Simulation summary

HSE06+D3(BJ) run on C12H16CdN2S8 (C2/m) finished: calculated band gap = 2.33 eV
DFT (r2SCAN) run on Cd₅Ru₆P (#71), lattice fixed to that of Ru₆In₅P finished: density of states within about 0.4 eV of the Fermi level = 1.003 states/eV per atom
DFT (PBEsol) run on La₅SbBi₄ (#87), uniaxial strain ε = -1% along [001] finished: density of states within about 0.2 eV of the Fermi level = 0.149 states/eV per atom, energy relative to the unstrained cell = 1.523 meV/atom, uniaxial stress, positive in tension = -1.409 GPa
r2SCAN+SOC run on SrAuBi (I41md) (remark: doubtful: it includes the strain energy of another functional's geometry) finished: energy relative to the P-6m2 structure = 44.17 meV/atom
vdW-DF-cx run on Mg2Y3Sn (P-3m1) finished: density of states within about 0.2 eV of the Fermi level = 0.740 states/eV per atom
DFT (r2SCAN) run on TaNbPd (P4/nmm) finished: volume = 16.9 Å³/atom
SCAN run on RuTi₃ (#225), at a pressure of 5 GPa finished: density of states within about 0.2 eV of the Fermi level = 0.760 states/eV per atom, mean Fermi velocity = 4.082 10⁵ m/s, spin polarisation near the Fermi level = -9.66 %, largest spin moment on one atom = 1.365 μB
DFT (r2SCAN) run on CuAgGeS3 (Cm), -1.5% biaxial strain in the (001) plane finished: calculated band gap = 0.00 eV
DFT (PBEsol) run on AuCu4Mg3Zn (Fmm2) finished: density of states within about 0.2 eV of the Fermi level = 0.293 states/eV per atom
r2SCAN+D3(BJ) run on SnMo3S7Te (P3m1) finished: density = 5.306 g/cm³, mean distance to the nearest neighbour = 2.477 Å, lattice constant a = 3.318 Å, lattice constant c = 24.90 Å, mean distance from the Sn site to its 6 nearest neighbours = 2.519 Å
DFT (PBEsol) run on WAg2Ni2 (C2/m), -3% biaxial strain in the (001) plane, other dimensions held finished: calculated band gap = 0.00 eV
DFT (r2SCAN) run on NiPdSi₂ (#11), at a pressure of 6 GPa finished: lattice constant a = 5.316 Å, lattice constant b = 3.360 Å, lattice constant c = 5.805 Å, density = 7.087 g/cm³, mean distance to the nearest neighbour = 2.309 Å, mean distance from the Si site to its first shell of neighbours = 2.424 Å